Computed values

| Formula | Symmetry | Theory | Result |
|---|---|---|---|
| tetragonal BiSrCs | No. 129 | LDA | calculated Eg 0.7 eV |
| LaFe2AsN | Cmcm | PBEsol+DMFT | largest long-lived d-shell local moment in the paramagnetic state 0.561 Bohr magnetons; max. instantaneous d moment 1.922 Bohr magnetons; quasiparticle mass enhancement factor m*/mb 1.702 |